Compound & Case & Method & Distance from Al to its nearest bonded neighbour at the lowest-energy domain-wall site [Å] & Al Bader charge at the energetically favored wall site [e] & d$_{min}$(Al) in the preferred domain [Å] & net Bader charge of Al in the lower-energy domain [e] \\
\hline
aluminum substituted on the zirconium site at the 180° domain wall on (100) in ferroelectric Pca2_1 ZrO$_2$ & tetragonal mode preserved across the wall, polar layers in registry, charge state -1, defect at (0, 0, 0) in the nonpolar parent cell, one defect per 51 Å² of wall & r2SCAN+rVV10 & 1.83 & 2.59 & 1.89 & 2.59 \\